Computed values

HfF₄(100), ligand transfer F* + HCOOH → HCOO* + HF, which hands HCOO to a top Hf atom (originally bonded to 6 F), cell area 1.52 nm² | RPBE//r2SCAN+rVV10 (remark: r2SCAN+rVV10 missed its lab check on barriers; the product has a lower form) | effective activation energy Ea,eff (largest uphill climb from any state to a later one, desorption included): 1.37 eV
rutile GeO2 in P42/mnm, Si on Ge's site next to a vacancy of Ge, charge -3, spin 1/2, about C1 symmetry, nucleus: O with 1 Si at 1.80 Å and 1 Ge at 1.93 Å, with the most spin | r2SCAN on HSE06 geometries (remark: the sign means little, as η is near 1) | oxygen-17 quadrupole coupling constant (QCC): -11.5 MHz
OH-terminated amorphous HfO₂ (6.7 OH nm⁻²), band of the bend of OH bonded to Hf (mixed with the bend of OH bonded to two Hf; Hf-O stretch of OH bonded to two Hf; the lower in wavenumber of 2 such; one mode per cell), simulation cell of 1.2 nm² | r2SCAN+rVV10 (remark: not checked against measurements; one small patch, and a learned potential made the glass) | per-cell infrared absorption intensity for light polarized normal to the surface: 9.6 km/mol
6-layer stack of BN in Ab Bc Ca Ab Ca Bc stacking, stacking written from the bottom layer up, anion sites capitalized | HSE06 on r2SCAN+rVV10 geometries (remark: not checked against measurements) | computed band gap Eg: 5.35 eV
a-GaZnO (Ga:Zn = 2:1), O atom (neighbours Ga at 1.86 Å (which has 4 O), Ga at 1.90 Å (5 O), Ga at 2.04 Å (5 O); 3.81 Å from the defect) at an O vacancy (charge 0; the missing O was bonded to 3 Ga; nearest metals Ga at 1.4 Å, Ga at 1.6 Å, Ga at 2.3 Å, Zn at 3.2 Å and Ga at 3.3 Å) | r2SCAN with half a core hole (remark: such values missed their lab check; a learned potential made the glass) | shift in the O K-edge absorption threshold with respect to the same atom without the defect: -0.28 eV | ΔE_centroid (O K-edge XAS, relative to the same atom without the defect): 0.12 eV
a-InGaO (In:Ga = 1:5), Ga atom (with a share of the trapped electrons; neighbours O at 1.84, 1.88 and 1.91 Å; nearest metal In at 2.62 Å; 2.62 Å from the defect) at an O vacancy holding one H (charge -1; as H on metal; the missing O was bonded to 3 Ga; nearest metals Ga at 1.8 Å, Ga at 1.8 Å, Ga at 2.6 Å, Ga at 3.4 Å and Ga at 3.5 Å) | DFT (r2SCAN) (remark: such values missed their lab check; a learned potential made the glass; metals trap two of the electrons, and in HSE06 such forms are almost never as stable as charge +1; includes a lasting rearrangement of the glass; the sign means little, as η is near 1) | nuclear quadrupole coupling constant C_Q of ⁷¹Ga: 15.0 MHz | ηQ: 0.94
beta-Ga2O3 in C2/m, N on O's site next to interstitial Ga, charge +1, spin 1/2, on the O site with 3 Ga at a mean 1.87 Å, about Cs symmetry, nucleus: O with 3 Ga at 1.83 to 1.85 Å, 1.85 Å from the atom with the most spin | PBEsol on HSE06 geometries (remark: this charge is never the stable one) | a_iso(¹⁷O): -84.7 MHz | ¹⁷O anisotropic hfi parameter (A∥ − a)/2: -6.71 MHz | oxygen-17 quadrupole coupling constant (QCC): 5.83 MHz | atomic spin population (Voronoi partitioning): 0.054 electrons
fcc Cu Σ11 (113)[11̄0] symmetric tilt grain boundary containing Hf solute, one impurity atom per 0.85 nm² | RPBE (remark: only its sign in r2SCAN was checked against measurements) | Rice-Wang change in work of separation per solute atom, solute left in its as-cleaved position (negative if embrittling): 0.80 eV
Si_2O≡Si dangling bond near the Si(001)/SiO₂ interface, 1.2 Å into the Si from interface 1, total charge 0, reaction: Si• + NH3 → Si-NH2 + H | DFT (r2SCAN) (remark: one path at one site in one model; the bonds that change differ from those named; the released atom ends up bonded, not free; only one step of a longer route, starting from an intermediate; the products have a lower arrangement; only H's modes are counted; not checked against measurements) | vibrational zero-point term in the forward activation barrier for ¹H: -0.239 eV | ZPE correction to Ea,fwd with D in place of H: -0.169 eV | ZPE correction to the reverse activation energy (H): -0.070 eV | ΔZPE‡_rev (D): -0.049 eV | zero-point vibrational energy (ZPVE) correction to the energy of reaction, with H: -0.169 eV | reaction ZPE change, products minus reactants, with D: -0.120 eV
AlInP₂ in P4̄m2, Ta interstitial (Taᵢ) | r2SCAN with HSE06 band edges (remark: a lower state may be missing; a further charge may be stable) | highest stable charge state: 4 e
RuH₂(PF₃)₄* dissociation into RuH₂(PF₃)₃* and PF₃* on the Al/Ru-terminated RuAl(110) surface | rev-vdW-DF2 (remark: this method missed its lab check; a pose with a barely broken bond is lower; only an estimate, as no saddle converged) | reaction barrier measured from the adsorbed reactant: 0.29 eV
reaction 3 Hf(N(CH3)2)4(g) + 4 NH3(g) → Hf3N4(s) + 12 CH3NCH2(g) + 12 H2(g) | r2SCAN+rVV10//rev-vdW-DF2 (remark: this method missed its lab check, putting depositions too far uphill) | ΔEel for the reaction: 12.87 eV | reaction Gibbs energy at 200 °C with all gaseous species at partial pressures of 1 bar: -0.83 eV | reaction Gibbs energy at 300 °C with all gaseous species at partial pressures of 1 bar: -3.01 eV | reaction Gibbs energy at 400 °C with all gaseous species at partial pressures of 1 bar: -5.23 eV
molybdenum monophosphide in P6̄m2, unsupported nanowire of diameter 2.05 nm with its axis along [0001], made, modeled as a periodic Mo₃₇P₃₆ cell of 73 atoms | DFT (r2SCAN) (remark: this method missed its lab check on elements' work functions; magnetic here, unlike the bulk, perhaps spuriously) | electron work function: 4.38 eV
Co(iPr-dad)2 adsorbed on Co/Si-terminated CoSi(100) precovered with 3.8 I per nm², 1.56 nm² cell, iPr-dad: 1,4-diisopropyl-1,4-diazabutadiene | optB88-vdW//rev-vdW-DF2 (remark: the same calculation in rev-vdW-DF2 missed its lab check on clean surfaces; the search may have missed a lower arrangement of the layer; it binds differently on the clean surface) | change in E_ads with respect to the pristine surface (positive = less strongly bound): -0.40 eV
pristine monoclinic WO₃(001) slab after adding 2.8 HF per nm² as adsorbate, cell area 1.08 nm² | r2SCAN+rVV10 (remark: from a provisional projection) | average ICOHP of the H-O bonds for added H coordinated to 1 O: -9.12 eV | mean H-O bond order (ICOBI) for added H bonded to 1 O: 0.73
bond-breaking step (CH₃)₃CNH₂* → CH₃C(CH₂)(CH₃)NH₂* + hydrogen adatom on ruthenium (0001) with a preadsorbed CH₂CHCHCH₂ density of 2.0 nm⁻², A = 1.02 nm² | harmonic transition-state theory on r2SCAN+rVV10//rev-vdW-DF2 (remark: the same calculation in rev-vdW-DF2 missed its lab check on clean surfaces' barriers; any barrier to entering the layer is left out; may be too fast, as any rise to the separated fragments isn't counted) | log10 of the probability of reaction per impinging gas molecule at 300 °C, provided the layer does not block it: -0.2
gas-phase dissociation Hf(OMe)4(py) → Hf(OMe)3(py) + OCH3, py: pyridine | ωB97M-V//ωB97X-D3(BJ) (remark: not checked against measurements) | 0 K bond dissociation energy: 4.35 eV
calcium difluoride in Fm3̄m, complex formed by O incorporated on the F sublattice and O incorporated on the F sublattice (OF–OF), lowest formation energy configuration for each q | hybrid DFT (HSE06) (remark: the supercell may bias an open shell's anisotropy; not checked against measurements) | biaxial strain coefficient of the defect formation energy ((001) plane, tensile positive), lowest value over all orientations, charge state +2, Fermi energy at the valence-band edge: -128 meV/% | maximum dE_f/dε over defect orientations for biaxial tensile strain in the (001) plane, q = +2, EF at the VBM: -121 meV/% | strain derivative of the defect formation energy for uniaxial stress along [110] (tensile strain positive), charge state +2, EF at the VBM, minimum over defect orientations: -77 meV/% | max. dE_f/dε over orientations (uniaxial stress ∥ [110], tensile ε > 0, q = +2, EF = E_VBM): 11 meV/%
niobium monophosphide in I4₁md, freestanding 0.67-nm-thick (100)-oriented thin film, 4 atomic layers thick, top surface covered by an ordered fluorine overlayer at 2.6 atoms nm⁻² | PBEsol on rescaled r2SCAN geometries (remark: this method missed its lab check on elements' work functions) | work function Φ averaged over both faces: 4.65 eV
gaseous RhCp(vtms), name: (cyclopentadienyl)(vinyltrimethylsilane)rhodium | G0W0@ωB97X-D3(BJ)//ωB97X-D3(BJ) (remark: not checked against measurements) | ionization energy of occupied level 1, counted from the highest, degenerate levels grouped: 6.6 eV | ionization energy of occupied level 2, counted from the highest, degenerate levels grouped: 7.7 eV | ionization energy of occupied level 3, counted from the highest, degenerate levels grouped: 8.3 eV | ionization energy of occupied level 4, counted from the highest, degenerate levels grouped: 9.1 eV | ionization energy of occupied level 5, counted from the highest, degenerate levels grouped: 9.8 eV | ionization energy of occupied level 6, counted from the highest, degenerate levels grouped: 10.3 eV
pristine (101̄0) facet of β-phase Si₃N₄, surface N atom (bonded to 2 Si, and to Al of the adsorbate; level with the adsorbate-free surface's top heavy atom; one of 2 alike) beside reacted AlMe3 (split into CH3Al (on N) and 2 × CH3 (on Si)), surface concentration Γ = 0.76 nm⁻² | r2SCAN on r2SCAN+rVV10 geometries (remark: other products may be lower) | Bader charge on N in the ground state: -2.30 e | Bader charge of N with the core hole (hole charge included): -1.71 e
W in Pm-3n, A15 structure, in shear on (011) along [100], other stresses relaxed | DFT (r2SCAN) | initial shear modulus: 108 GPa
gallium(III) antimonide-I, complex formed by the H interstitial and Zn incorporated on the Ga sublattice (Hᵢ–Zn_Ga), 0 charge state, C_3v configuration | PBEsol at r2SCAN's lattice | length of the H–Sb bond at the defect center in a supercell of 64 lattice sites with single-k-point sampling: 1.766 Å
GaP in F-43m, recoiling Ga atom, bonded to 4 P, 144-atom cell at 0 K, kicked along [0.34 0.92 -1], 49° from pointing at a bonded neighbour, on a line that passes 1.0 Å from the Ga atom 3.7 Å ahead, one trajectory after a recoil of 11.9 eV | r2SCAN molecular dynamics | potential energy increase ΔU with respect to the ideal lattice after 59.97 fs: 7.44 eV | potential energy increase ΔU with respect to the ideal lattice after 89.34 fs: 8.58 eV | potential energy increase ΔU with respect to the ideal lattice after 131.08 fs: 9.22 eV | potential energy increase ΔU with respect to the ideal lattice after 193.69 fs: 9.52 eV | potential energy increase ΔU with respect to the ideal lattice after 292.82 fs: 9.21 eV | potential energy increase ΔU with respect to the ideal lattice after 433.7 fs: 8.32 eV